First-principles data

bare alpha-Al₂O₃(0001), reaction AlCl3* + NH3(g) → AlCl3(NH3)* at a top Al atom (originally bonded to 3 O), 1.37 nm² cell; HSE06-D3(BJ)//r2SCAN+rVV10 (remark: not checked against measurements; a state may be metastable); reaction energy ΔE for taking up the ligand: 1.02 eV
Si(001)-(2×1):H surface with SB steps of the rebonded type, bare only at the reaction site, reaction Si2H6(g) → SiH3* + SiH3* (dissociative adsorption) at two neighbouring rebonded atoms at a step's foot (bare Ge and bare Ge), 4.73 nm² cell; transition-state theory on HSE06-D3(BJ)//r2SCAN+rVV10 (remark: r2SCAN+rVV10 missed its lab check on barriers); log10 of the gas-surface reaction rate in s⁻¹ per free site at a reactant gas pressure of 1 Torr and 400 °C: 3.6; log10 of the gas-surface reaction rate in s⁻¹ per free site at a reactant gas pressure of 1 Torr and 600 °C: 3.2; log10 of the gas-surface reaction rate in s⁻¹ per free site at a reactant gas pressure of 1 Torr and 800 °C: 3.1; log10 of the gas-surface reaction rate in s⁻¹ per free site at a reactant gas pressure of 1 Torr and 1000 °C: 3.0; log10[k(400 °C)/s⁻¹], starting from the adsorbed state: 9.4; log10[k(600 °C)/s⁻¹], starting from the adsorbed state: 10.0
amorphous Ga2O3, Ga atom (bonded to 4 O; 3.52 Å from the defect) at an O vacancy holding one H (charge +1; as H on metal; the missing O was bonded to 3 Ga; nearest metals Ga at 1.7 Å, Ga at 1.9 Å, Ga at 2.5 Å, Ga at 3.1 Å and Ga at 3.5 Å); DFT (r2SCAN) (remark: such values missed their lab check; a learned potential made the glass); ⁷¹Ga QCC (C_Q): 34.8 MHz; EFG tensor asymmetry: 0.28
the gas-phase reaction Ta(NtBu)(NMe2)3 + HF → Ta(NtBu)F(NMe2)2 + HNMe2; transition-state theory on r2SCAN-D4//PBE0-D3(BJ) (remark: not checked against measurements; the reactants first form a complex; the barrier from the reactants' complex may be much higher; at the collision or kT/h limit); decadic logarithm of the rate per molecule (s⁻¹) at T = 200 °C with 100 Pa of the co-reactant: 6.9
HfBr₃ → HfBr₂ + Br (gas phase); ωB97M-V//ωB97X-D3(BJ) (remark: not checked against measurements; spin-contaminated); bond dissociation energy at 0 K: 4.28 eV
otherwise H-covered Si(001)-2×1, reaction BH3(g) → BH2* + H* (dissociative adsorption) at neighbouring atoms of two dimers in one row (bare Si and bare Si), 2.36 nm² cell; ωB97M-V//r2SCAN+rVV10 (remark: not checked against measurements); reaction energy ΔE, separated reactants → product: -2.61 eV
polar dissociation of an isolated BeI₂ molecule to BeI⁺ and I⁻ by electron impact; ωB97M-V//ωB97X-D3(BJ) (remark: not checked against measurements); 0 K thermochemical limit for the reaction: 9.21 eV
α-quartz SiO₂ in No. 154, point defect P_Si, charge 0, spin 1/2, about C2 symmetry, nucleus: O with 1 Si at 1.62 Å and 1 P at 1.67 Å, 1.67 Å from the atom with the most spin, mean of 2 alike; DD-PBE0 on HSE06 geometries (remark: this charge is never the stable one); a_iso(¹⁷O): -150 MHz; uniaxial hyperfine constant b of the oxygen-17 nucleus (A∥ = a + 2b): -29.5 MHz; quadrupolar coupling constant χ of oxygen-17: -6.28 MHz; Voronoi spin population of the atom: 0.177 electrons
gaseous Mo(iPrCp), name: (isopropylcyclopentadienyl)molybdenum; PBE0-D3(BJ)//ωB97X-D3(BJ) (remark: not checked against measurements); ionization energy (adiabatic, cation rearranged): 5.48 eV; E(neutral) − E(anion) with both at the neutral equilibrium geometry: 0.81 eV; adiabatic electron affinity: 0.97 eV; anion VDE: 1.08 eV
ferroelectric LiTaO₃, point defect Hf_Li; DFT (r2SCAN) (remark: this charge state isn't settled); Hf–O nearest-neighbour bond length for charge +2: 2.05 Å; Hf displacement from the ideal lattice site, charge state +2: 0.14 Å
amorphous indium gallium zinc oxide with an atomic ratio of In:Ga:Zn = 1:3:2, O atom (neighbours Ga at 1.80 Å (which has 4 O), Ga at 1.83 Å (4 O), Ga at 2.01 Å (5 O); 2.87 Å from the defect) at an O vacancy holding two H (charge 0; as two H on metals; the missing O was bonded to 2 Ga and 1 Zn; nearest metals Ga at 1.9 Å, Ga at 2.0 Å, Zn at 2.2 Å, Ga at 3.1 Å and Ga at 3.2 Å); DFT (r2SCAN) (remark: such values missed their lab check; a learned potential made the glass); nuclear quadrupole coupling constant C_Q of ¹⁷O: 4.97 MHz; EFG tensor asymmetry: 0.20
N-decorated O vacancy near the interface of amorphous HfO₂ on amorphous In₃GaZn₂O₈, 0.5 Å into the amorphous In3GaZn2O8 from interface 2; DFT (r2SCAN) (remark: one site in one model; one charge is only metastable; the glass itself may hold the carrier; includes a wider rearrangement of the stack; the same calculation in HSE06 missed its lab check); E_t − E_v (+1/-1), a-In₃GaZn₂O₈: 1.25 eV; E_t − E_v (0/-1), a-In₃GaZn₂O₈: 1.25 eV
H_i defect in amorphous In-Ga oxide, cation ratio In:Ga = 1:5, 180-atom sample no. 3; HISS + transition-state theory with r2SCAN prefactors (remark: a learned potential made the glass; the activation energy is too high, to judge by measurements; the highest saddle's energy is only estimated); activation energy of the defect's diffusivity at charge +1, 100 to 400 °C: 1.81 eV; log10 of the pre-exponential factor of the diffusion coefficient in cm²/s, q = +1, from 100 to 400 °C: -0.1
pristine Rh(111), N atom (in C6H18N3Sn; bonded to 2 C and Sn) of reacted Sn(NMe2)4 (split into C6H18N3Sn (on Rh) and C2H6N (on Rh)), coverage 1.01 per nm²; r2SCAN ΔSCF on r2SCAN+rVV10 geometries (remark: not checked against measurements; other products may be lower; the hole is probably overscreened in this small cell; a charge-transfer final state, so the main line may lie higher); work-function-corrected N 1s binding energy shift (adsorbate-free surface Φ added) from N bonded to 2 C and Sn in tetrakis(dimethylamido)tin(IV) vapour: -0.27 eV; final-state (screening) part of the N 1s shift (relative to N bonded to 2 C and Sn in gaseous Sn(NMe2)4, after adding the adsorbate-free surface's work function): -1.90 eV
a 5-layer stack of BN in Ab Ca Ab Ca Ab stacking, sites lettered from the bottom, anions in capitals; DFT (LDA) (remark: not checked against measurements; the LDA lacks long-range dispersion); binding energy per interface between layers: 10.31 meV Å⁻²
unsupported 8-cation-layer (101) slab cleaved from ferroelectric o-ZrO₂ (Pca21), polar axis c, with 1 × (O²⁻ added on the positive face and O²⁻ taken off on the negative face) per 37 Å² cell; PBEsol on r2SCAN+rVV10 geometries (remark: not checked against measurements; includes the effect of the field from its faces' net charge); surface excess energy per unit area relative to the parent crystal, averaged over both sides: 1.662 J/m2; energy above the bulk monoclinic (P21/c) polymorph: 533.2 meV per cation; (E − E_bare)/N for N charge pairs placed on the film's surfaces: -0.562 eV